Computed values

With ωB97M-V/SMD//B3LYP-D4, we obtain for Si–N bond cleavage by H3PO4 together with H3O⁺ in the silicon nitride cluster model Si(NH2)2F-N(SiH3)2 in aqueous solution (associative mechanism, 3 additional explicit waters, preformed etchant complex at 1 mol/L) (remark: this method missed its lab check; probably overstates the barrier, as another protonated group would leave first; ωB97M-V's Si-N barriers are far below those from measured etch rates) a gas-phase electronic energy term in the Gibbs free energy barrier ΔG‡ at 25 °C of 90.5 kJ/mol, a solvation contribution to the Gibbs free energy of activation (implicit solvent, 25 °C) of -55.3 kJ/mol, a zero-point component ΔE_ZPE of the Gibbs activation energy at 25 °C of -8.4 kJ/mol, a thermal enthalpy contribution to the Gibbs free energy of activation at 25 °C of -5.3 kJ/mol and an entropic contribution (−TΔS‡) to the Gibbs free energy of activation at 25 °C of 11.0 kJ/mol. With r2SCAN+rVV10//rev-vdW-DF2, we obtain for the reaction Rh(acac)3* → Rh(CH3C(O)CC(CH3)O)(acac)2* + H* on Al/Rh-terminated RhAl(110) (acac: acetylacetonate) (remark: this method puts whole depositions too far uphill; the surface itself rearranges; close to its periodic image, so may depend on the cell's size) a reaction energy relative to isolated adsorbed species, without coadsorbate interactions of -1.80 eV. Calculations on one NO molecule in As2Se3 glass (at the limiting aperture of a single model cell, centered 2.6 Å from the closest atom of the undeformed glass, with a nearest contact of 2.49 Å from diffusant N to network As) with transition-state theory on r2SCAN+rVV10 (remark: not checked against measurements; a learned potential made the glass; the search can miss sites where the gas takes an electron or reacts; the gas only turns or shifts at the saddle; the barrier is only a lower bound for its path; uncertain by an order of magnitude or more; a real film may be far more permeable) yield a common logarithm of that cell's permeation coefficient in mol/(m s Pa) for a dilute gas at 25 °C of -22.2, a common logarithm of that cell's permeation coefficient in mol/(m s Pa) for a dilute gas at 200 °C of -19.8 and a common logarithm of that cell's permeation coefficient in mol/(m s Pa) for a dilute gas at 400 °C of -18.5. With HSE06 on r2SCAN geometries, we obtain for an In atom (bonded to 4 O; to 5 O without the defect; 2.36 Å from the defect) at an O vacancy holding one H (charge +1; as H on metal; the missing O was bonded to 3 In and 1 Ga; nearest metals Ga at 1.7 Å, In at 2.4 Å, In at 2.4 Å, In at 2.8 Å and Zn at 3.5 Å) in amorphous multicomponent oxide with In, Ga and Zn cations in a mole ratio of 5:1:6 (remark: such values missed their lab check, which had only other elements; a learned potential made the glass) a ¹¹⁵In nuclear quadrupole coupling constant (C_Q) of 280 MHz. Calculations on the reaction TiF4(AsH3)(g) → TiF4(g) + AsH3(g) with CCSD(T)//ωB97X-D3(BJ) (remark: not checked against measurements; some of this molecule's thresholds have a large triples correction) yield a bond dissociation energy (BDE) at 0 K of 0.14 eV. Calculations on the surface reaction HCOOH(ads) → HCO(ads) + OH(ads) on N(CH3)2-covered Mo(110) (4.5 N(CH3)2 per nm²) (slab area 1.12 × 10⁻¹⁴ cm² per cell) with harmonic transition-state theory on r2SCAN+rVV10//rev-vdW-DF2 (remark: the same calculation in rev-vdW-DF2 missed its lab check on clean surfaces' barriers; the layer rearranges into a higher form than its reference, and a lower one may exist) yield a log10 of the forward rate coefficient in s⁻¹ at 200 °C of 8.2, a log10 of the forward rate coefficient in s⁻¹ at 300 °C of 9.0, a log10 of the forward rate coefficient in s⁻¹ at 400 °C of 9.5 and a log10 of the reverse reaction rate per site in s⁻¹ at unit coverages and 300 °C of -5.9. Calculations on the Al(Ga)–Mg(Ga) pair in β-gallium(III) oxide (C2/m, monoclinic) (charge +1, spin 1, on the Ga site with 6 O at a mean 2.00 Å and the Ga site with 6 O at a mean 2.00 Å, about C1 symmetry) with r2SCAN on HSE06 geometries yield a total aluminum spin population of -0.01 electrons, a total gallium spin population of -0.03 electrons, a total magnesium spin population of -0.01 electrons and a total oxygen spin population of 2.05 electrons. With CCSD(T)//ωB97X-D3(BJ), we obtain for the gas-phase ion-pair formation e⁻ + SnEtCl3 → SnEtCl2⁺ + Cl⁻ + e⁻ (remark: not checked against measurements) a reaction threshold energy from thermochemistry at 0 K of 7.91 eV. Calculations on the ligand transfer F* + SiBr4 → Br* + SiFBr3, which hands Br to a top Al atom (originally bonded to 5 F) on five-coordinate site of α-AlF3(01-12) (periodic surface cell, 1.92 nm² in area) with HSE06-D3(BJ)//r2SCAN+rVV10 (remark: not checked against measurements) yield an energy of the most strongly bound state found relative to the separated reactants of -1.21 eV. With DD-PBE0 on HSE06 geometries, we obtain for Fe on Si's site in zinc-blende SiGe (F-43m) (an ordered alloy, charge 0, spin 2, about C3v symmetry, nucleus: Si with 4 Ge at 2.40 to 2.42 Å, 3.92 Å from the atom with the most spin, mean of 3 alike) (remark: the isotropic part lacks core polarization) an isotropic hyperfine interaction with the ²⁹Si nucleus of -4.66 MHz and a silicon-29 dipolar hyperfine coupling constant (A∥ − A_iso)/2 of -0.75 MHz. With one-shot HSE06 on r2SCAN+rVV10 orbitals and geometries, we obtain for a vacuum-separated ZrO2 (010) slab containing 6 cation planes and constructed from the nonpolar orthorhombic structure (space group Pbcn) (orientation given for a 5.0 × 5.6 × 5.2 Å bulk cell, each surface carrying 1 adsorbed H2O per 26 Å²) (remark: not checked against measurements; the Pbcn crystal isn't quite a minimum; it may have no barrier to the lower form; sensitive to the arrangement of H; only metastable; the k-mesh can miss a band edge) a depth of the bulk conduction band minimum below the mean vacuum level of the two faces of 1.94 eV. With r²SCAN, we obtain for an extra W atom in amorphous TiO2 (charge +4, Fermi level at mid-gap, mean over cells' lowest sites) (remark: not checked against measurements; a learned potential made the glass; charge or spin leaves the guest in some cells) a dissolution energy relative to bulk W of -3.97 eV and a solution energy relative to an isolated W atom of -11.90 eV. With ωB97M-V/SMD//B3LYP-D4, we obtain for the aqueous cleavage of the Si-O bond of SiF3-OSi(OSiH3)3 (a cluster model of SiO2) by water (helped by H3PO4) (3 further explicit waters, etchant at 1 mol/L, associative path) (remark: this method missed its lab check) a gas-phase electronic energy term in the Gibbs free energy barrier ΔG‡ at 25 °C of -63.9 kJ/mol, a solvation contribution to the Gibbs free energy of activation (implicit solvent, 25 °C) of 24.4 kJ/mol, a zero-point component ΔE_ZPE of the Gibbs activation energy at 25 °C of 7.2 kJ/mol, a thermal enthalpy contribution to the Gibbs free energy of activation at 25 °C of -2.0 kJ/mol and an entropic contribution (−TΔS‡) to the Gibbs free energy of activation at 25 °C of 65.4 kJ/mol. Calculations on an O atom (bonded to 2 In, 1 Ga and 1 Zn; 3.28 Å from the defect) at an O vacancy holding one H (charge +1; as H on metal; the missing O was bonded to 2 In and 2 Ga; nearest metals Ga at 1.8 Å, Ga at 2.1 Å, In at 2.5 Å, In at 2.6 Å and In at 3.6 Å) in amorphous multicomponent oxide with In, Ga and Zn cations in a mole ratio of 3:2:1 with LAK on r2SCAN geometries (remark: such values missed their lab check; a learned potential made the glass; the sign means little, as η is near 1) yield a ¹⁷O QCC (C_Q) of 2.34 MHz. Calculations on a single interstitial Ta atom in a-Si3N4 (charge state +4, EF at midgap, averaged over the lowest-energy site of each cell) with PBEsol on r2SCAN geometries (remark: not checked against measurements; a learned potential made the glass; the guest binds to a flaw of the glass in some cells; this method may prefer other sites) yield a dissolution energy relative to bulk Ta of 4.62 eV and a solution energy relative to an isolated Ta atom of -4.31 eV. With ωB97X-D3(BJ), we obtain for the saddle point for the gas-phase RhClF5 + HCl → RhCl2F4 + HF protonolysis reaction (quartet pathway) a forming H–F bond length of 0.94 angstrom and a Mayer bond order (MBO) of the H–F bond being formed of 0.93. Calculations on Mg on Hf's site next to a vacancy of O in HfZrO4 (Pc) (polar orthorhombic phase, Hf and Zr in alternate (001) planes, charge +1, spin 1/2, on the O site with 2 Hf and 1 Zr at a mean 2.11 Å, about C1 symmetry, nucleus: O with 2 Zr at 2.15 to 2.26 Å and 1 Mg at 2.21 Å, with the most spin) with HSE (remark: this charge is never the stable one) yield a l = 1 component of the spin population in the atom's PAW sphere of 0.671 electrons. With HISS, we obtain for the Zr_Si defect near the orthorhombic Hf0.5Zr0.5O2(100)/amorphous SiO2 interface (distance to interface 1 = 1.5 Å, in a-SiO2, O coordination number 4) (remark: one site in one model; shallow levels aren't counted) a stable charge state with the Fermi level at the VBM of orthorhombic Hf0.5Zr0.5O2 of 0.00 e and a most stable charge state for EF at the conduction band minimum of orthorhombic Hf0.5Zr0.5O2 of -1 e. Calculations on the Al(Si)–V(O) pair in low quartz (silica) (total magnetic moment 1 μB for q = 0 and 0 μB for q = -1) with HISS + one-dimensional multiphonon theory with HSE06 coupling (remark: one charge is never the lowest (negative U); such values missed their lab check badly, and real capture can be far faster) yield a direct MPE electron capture cross section at room temperature (initial charge 0) of 1.3e-19 cm². Calculations on cubic SrTiO3 (Pm-3m) with Cl on 2.08% of the O sites (1.0×10²¹ cm⁻³) (periodic array of neutral dopants, at the undoped r2SCAN lattice, no spin-orbit coupling) with LAK on r2SCAN geometries (remark: the same calculation in HSE06 missed its lab check; forms that distort the whole host were lower) yield a computed energy gap change due to doping, between the band edges of host character of 0.112 eV. With r²SCAN, we obtain for the point defect Au(i) in Ta4N3 (I4/mmm, tetragonal) (vacancy-ordered B1 superstructure) (remark: not checked against measurements; the ideal crystal is unstable in this method) a dissolution energy of Au, referenced to bulk Au of 6.21 eV. With RPBE on r2SCAN+rVV10 geometries, we obtain for the RhAl(110)/wz-AlN(0001)/RhAl(110) stack in short circuit (8 cation planes thick, CsCl-type RhAl strained to fit the film, abrupt single-domain model, polarized from bottom to top, with one N vacancy in the outermost layer at the top interface, one per 83 Å², neutral cell) (remark: not checked against measurements; the electrode is strained by up to 6.4%) an uncorrected vacancy formation energy referenced to N2 at 0 K of 2.58 eV. With PBEsol on HSE06 geometries, we obtain for an N dangling bond (backed by three Ga) with O in place of the N (charge 0; 1.2 Å into the Al0.25Ga0.75N from the interface at the N face (000-1) of Al0.25Ga0.75N; nearest its centre are O at 0.0 Å, Ga at 1.9 Å and Ga at 1.9 Å) in a stack of Al2O3/Al0.25Ga0.75N(0001) (remark: atoms' shifts narrowly missed their lab check; one small model of the interface; the glass has partly ordered) an average initial-state Ga 2p BE shift due to the defect for 3 atoms 1.9 Å from its center of 0.06 eV, an initial-state Ga 2p binding energy shift due to the defect, for a single atom 3.0 Å from the defect centre of -0.01 eV, an average initial-state N 1s BE shift due to the defect for 3 atoms 3.0 Å from its center of -0.02 eV, an average initial-state N 1s BE shift due to the defect for 6 atoms 3.2 Å from its center of 0.09 eV, an initial-state O 1s binding energy shift due to the defect, for a single atom 3.5 Å from the defect centre of -0.10 eV and an average initial-state O 1s BE shift due to the defect for 2 atoms 3.6 Å from its center of -0.09 eV. With HSE, we obtain for the La(Al)–Zr(Al) pair in alpha-aluminum oxide (R-3c, rhombohedral) (charge 0, spin 1/2, about C3 symmetry, nucleus: Al with 6 O at 1.83 to 2.00 Å, 2.89 Å from the atom with the most spin, mean of 3 alike) a ²⁷Al quadrupolar coupling constant of 4.03 MHz, a η of 0.58, an atomic spin population (Voronoi partitioning) of 0.002 electrons and a Nd↑ − Nd↓ in the atom's PAW sphere of 0.001 electrons.